## Tl$_2$GeS$_3$ [P$\bar{1}$], mobile electrons
HSE06+SOC results
highest power factor over relaxation time (300 K): 17 ×10¹⁰ W/(m K² s)
highest power factor over relaxation time (600 K): 36 ×10¹⁰ W/(m K² s)
highest power factor over relaxation time (900 K): 45 ×10¹⁰ W/(m K² s)

## YScO$_3$ (yttrium scandate) [R$\bar{3}$], p-type transport
r2SCAN+SOC results
highest power factor over relaxation time (300 K): 41 ×10¹⁰ W/(m K² s)
highest power factor over relaxation time (600 K): 44 ×10¹⁰ W/(m K² s)
highest power factor over relaxation time (900 K): 43 ×10¹⁰ W/(m K² s)

## MoP$_2$O$_8$ [P2$_1$2$_1$2], p-type transport
r2SCAN+SOC results
remark: The holes are so heavy that they may hop rather than move in bands, which the calculation assumes
highest power factor over relaxation time (300 K): 1.5 ×10¹⁰ W/(m K² s)
highest power factor over relaxation time (600 K): 0.87 ×10¹⁰ W/(m K² s)
highest power factor over relaxation time (900 K): 0.71 ×10¹⁰ W/(m K² s)

## CdS (cadmium sulfide) [R3m], p-type transport
r2SCAN+SOC results
highest power factor over relaxation time (300 K): 12 ×10¹⁰ W/(m K² s)
highest power factor over relaxation time (600 K): 30 ×10¹⁰ W/(m K² s)
highest power factor over relaxation time (900 K): 52 ×10¹⁰ W/(m K² s)

## Mg$_3$HgS$_4$ [P$\bar{4}$3m], p-type transport
r2SCAN+SOC results
highest power factor over relaxation time (300 K): 30 ×10¹⁰ W/(m K² s)
highest power factor over relaxation time (600 K): 67 ×10¹⁰ W/(m K² s)
highest power factor over relaxation time (900 K): 81 ×10¹⁰ W/(m K² s)

## Cs2AgInCl6 double perovskite [Fm-3m], holes
HSE06+SOC results
highest power factor over relaxation time (300 K): 29 ×10¹⁰ W/(m K² s)
highest power factor over relaxation time (600 K): 51 ×10¹⁰ W/(m K² s)
highest power factor over relaxation time (900 K): 65 ×10¹⁰ W/(m K² s)

## RbBe$_2$(BO$_3$)F$_2$ (RBBF) [R32], mobile electrons
r2SCAN+SOC results
highest power factor over relaxation time (300 K): 3.1 ×10¹⁰ W/(m K² s)
highest power factor over relaxation time (600 K): 8.7 ×10¹⁰ W/(m K² s)
highest power factor over relaxation time (900 K): 16 ×10¹⁰ W/(m K² s)

## TcO$_3$F (pertechnetyl fluoride) [P2$_1$/c], mobile electrons
HSE06+SOC results
highest power factor over relaxation time (300 K): 9.2 ×10¹⁰ W/(m K² s)
highest power factor over relaxation time (600 K): 15 ×10¹⁰ W/(m K² s)
highest power factor over relaxation time (900 K): 16 ×10¹⁰ W/(m K² s)

## ZrOsSi [Pnma], p-type transport
HSE06+SOC results
highest power factor over relaxation time (300 K): 11 ×10¹⁰ W/(m K² s)
highest power factor over relaxation time (600 K): 28 ×10¹⁰ W/(m K² s)
highest power factor over relaxation time (900 K): 39 ×10¹⁰ W/(m K² s)

## BeAlSiO$_4$(OH) [P2$_1$/c], p-type transport
r2SCAN+SOC results
highest power factor over relaxation time (300 K): 17 ×10¹⁰ W/(m K² s)
highest power factor over relaxation time (600 K): 26 ×10¹⁰ W/(m K² s)
highest power factor over relaxation time (900 K): 28 ×10¹⁰ W/(m K² s)

## SbSe [Imm2], electrons
HSE06+SOC results
highest power factor over relaxation time (with a coefficient of at least 100 microvolt per K, 300 K): 20 ×10¹⁰ W/(m K² s)

## In$_2$SiTe [I$\bar{4}$2d], p-type transport
HSE06+SOC results
highest power factor over relaxation time (with a coefficient of at least 100 microvolt per K, 300 K): 6.0 ×10¹⁰ W/(m K² s)
highest power factor over relaxation time (with a coefficient of at least 100 microvolt per K, 600 K): 22 ×10¹⁰ W/(m K² s)

## perovskite calcium zirconium sulfide [Pnma], p-type transport
r2SCAN+SOC results
highest power factor over relaxation time (300 K): 9.3 ×10¹⁰ W/(m K² s)
highest power factor over relaxation time (600 K): 24 ×10¹⁰ W/(m K² s)
highest power factor over relaxation time (900 K): 37 ×10¹⁰ W/(m K² s)

## MgZn$_2$TeO$_6$ [C2/c], p-type transport
r2SCAN+SOC results
highest power factor over relaxation time (300 K): 21 ×10¹⁰ W/(m K² s)
highest power factor over relaxation time (600 K): 26 ×10¹⁰ W/(m K² s)
highest power factor over relaxation time (900 K): 27 ×10¹⁰ W/(m K² s)

## Hg2P2O7·2H2O [P-1], electrons
HSE06+SOC results
highest power factor over relaxation time (300 K): 2.9 ×10¹⁰ W/(m K² s)
highest power factor over relaxation time (600 K): 8.1 ×10¹⁰ W/(m K² s)
highest power factor over relaxation time (900 K): 14 ×10¹⁰ W/(m K² s)

## molybdenum trioxide-II, mobile electrons
r2SCAN+SOC results
highest power factor over relaxation time (300 K): 13 ×10¹⁰ W/(m K² s)
highest power factor over relaxation time (600 K): 31 ×10¹⁰ W/(m K² s)
highest power factor over relaxation time (900 K): 49 ×10¹⁰ W/(m K² s)

## ZnInGaTe$_2$Se$_2$ [C2], p-type transport
r2SCAN+SOC results
highest power factor over relaxation time (with a coefficient of at least 100 microvolt per K, 300 K): 3.8 ×10¹⁰ W/(m K² s)
highest power factor over relaxation time (with a coefficient of at least 100 microvolt per K, 600 K): 24 ×10¹⁰ W/(m K² s)

## AgScF$_4$ [P2$_1$/c], mobile electrons
r2SCAN+SOC results
highest power factor over relaxation time (300 K): 3.3 ×10¹⁰ W/(m K² s)
highest power factor over relaxation time (600 K): 9.2 ×10¹⁰ W/(m K² s)
highest power factor over relaxation time (900 K): 16 ×10¹⁰ W/(m K² s)

## La$_3$CuGeS$_7$ [P6$_3$], mobile electrons
r2SCAN+SOC results
highest power factor over relaxation time (with a coefficient of at least 100 microvolt per K, 300 K): 11 ×10¹⁰ W/(m K² s)

## Hf$_2$ZrPt$_4$Sb$_4$ [I$\bar{4}$2m], p-type transport
r2SCAN+SOC results
remark: The undoped crystal's own electrons and holes change the coefficient by 10 μV/K or more up to 10¹⁸ per cm³ at 900 K, and the second set's often at heavier doping and lower temperature too. Those values hang on the gap, and on giving electrons and holes the same relaxation time. HSE06 gives these bands a gap of 1.33 eV
highest power factor over relaxation time (with a coefficient of at least 100 microvolt per K, 300 K): 13 ×10¹⁰ W/(m K² s)

## anti-K2NiF4-type Ca$_4$P$_2$O, p-type transport
HSE06+SOC results
highest power factor over relaxation time (with a coefficient of at least 100 microvolt per K, 300 K): 9.9 ×10¹⁰ W/(m K² s)

## SmN (samarium nitride) [Fm$\bar{3}$m], p-type transport
hybrid DFT (HSE06) results
highest power factor over relaxation time (with a coefficient of at least 100 microvolt per K, 300 K): 12 ×10¹⁰ W/(m K² s)

## Cu$_2$CdGeTeS$_3$ [Cm], mobile electrons
HSE06+SOC results
highest power factor over relaxation time (300 K): 2.2 ×10¹⁰ W/(m K² s)
highest power factor over relaxation time (600 K): 8.9 ×10¹⁰ W/(m K² s)
highest power factor over relaxation time (900 K): 18 ×10¹⁰ W/(m K² s)

## delafossite silver aluminate [R$\bar{3}$m], p-type transport
r2SCAN+SOC results
highest power factor over relaxation time (300 K): 59 ×10¹⁰ W/(m K² s)
highest power factor over relaxation time (600 K): 97 ×10¹⁰ W/(m K² s)
highest power factor over relaxation time (900 K): 120 ×10¹⁰ W/(m K² s)